Formula & Space group & Theory & Long-wavelength refractive index & High-frequency dielectric constant & Refractive index n (λ = 589 nm) & Long-wavelength birefringence & Birefringence Δn at 589 nm & Direct absorption edge (α = 1 μm⁻¹) [eV] \\
\hline
MoWCr2Ba4O12 & R-3m & r2SCAN+U shifted to the HSE06 gap & 2.41 & 5.81 & 2.69 & 0.003 & 0.405 & 1.39 \\